gas-phase RuO2I fragmenting into RuO2 and atomic iodine; PBE0-D3(BJ)//ωB97X-D3(BJ) (remark: not checked against measurements); dissociation energy at 0 K: 2.36 eV
amorphous SiO2 carrying 2.1 O-bound trimethylsilyl groups and 2.1 OH on each square nanometer, etch step (*O)3Si(OH) + HCl(g) → (*O)2SiCl(OH) + *OH (HCl breaking the Si-O back bond), four-coordinate Si site, Si-O = 1.61/1.61/1.62/1.65 Å in the initial state, 1.65 Å bond dissociates, 1.45 nm² periodic cell; transition-state theory on HSE06-D3(BJ)//r²SCAN+rVV10 with a CCSD(T) cluster correction (remark: r2SCAN+rVV10 missed its lab check on barriers; one patch of a glass that a learned potential made; one site of one small amorphous model; the reference surface relaxed to a lower form); base-10 logarithm of the reaction rate in s⁻¹ per unoccupied site, starting from the gaseous reactant at 1 Torr and 25 °C: -32.2; base-10 logarithm of the reaction rate in s⁻¹ per unoccupied site, starting from the gaseous reactant at 1 Torr and 250 °C: -17.5; base-10 logarithm of the reaction rate in s⁻¹ per unoccupied site, starting from the gaseous reactant at 1 Torr and 600 °C: -9.6; log10 k (k in s⁻¹, reaction from the adsorbed state, 25 °C): -26.9; log10 k (k in s⁻¹, reaction from the adsorbed state, 250 °C): -10.2; log10 k (k in s⁻¹, reaction from the adsorbed state, 600 °C): -1.4
amorphous Ga2O3, Ga atom (bonded to 4 O at 1.84 to 1.93 Å), defect-free quenched configuration #4; r²SCAN with semicore states (remark: such values missed their lab check; a learned potential made the glass); NQCC C_Q for Ga-71: -20.0 MHz
wurtzite-type ZnO, (0001)-oriented film at +1% epitaxial strain, biaxial, uniform switching through the hexagonal layered (h-BN-type) phase; r²SCAN; switched charge density along c divided by two (P_s): 80.5 μC/cm2
one He atom on free-standing monolayer 1H-WSe2 with two Se vacancies, one in each face and as close as they can be; transition-state theory on RPBE-D3(0) on r²SCAN+rVV10 geometries (remark: not checked against measurements; bonds of the sheet break open; rough, by a factor of ten or more; no tunnelling); log10(k/s⁻¹) for crossing the permeation barrier, per pore, from the gas at 1 bar and 25 °C: -67.9; log10(k/s⁻¹) for crossing the permeation barrier, per pore, from the gas at 1 bar and 400 °C: -26.4
Al2O3 in No. 167, corundum crystal structure, triaxial tension with σ_1 = σ_2 = σ_3; HSE06 on r²SCAN geometries (remark: not checked against measurements; in r2SCAN an instability sets in before the peak); ideal hydrostatic tensile strength (estimated at the r2SCAN peak strain): 42.6 GPa
Si(111), with one Cl on each top Si atom, after adsorbing 5.2 Cl per nm², removal of one surface atom as SiCl2(g), 1.15 nm² cell; r²SCAN+rVV10 (remark: not checked against measurements; a rebuilt layer, which a real surface needn't reach; an upper bound); lowest removal energy found among the sites, with any ligands supplied by the surface: 3.16 eV
amorphous InGaZnO4 (cooled at 270 K/ps), O atom (bonded to 1 Ga and 2 Zn; 3.07 Å from the defect) at interstitial H (charge +1; as a hydroxyl; nearest metals Zn at 2.6 Å, Ga at 2.7 Å, In at 2.7 Å, Zn at 2.7 Å and Zn at 2.8 Å); LAK on r²SCAN geometries (remark: such values missed their lab check; a learned potential made the glass); ¹⁷O NMR quadrupolar coupling parameter C_Q: 4.85 MHz